DFT results

Q: What does PBEsol give for Si: the Si(001) surface with 6 F added, structure 471c60?
A: The energy difference ΔE with respect to the starting configuration is -1.66 eV.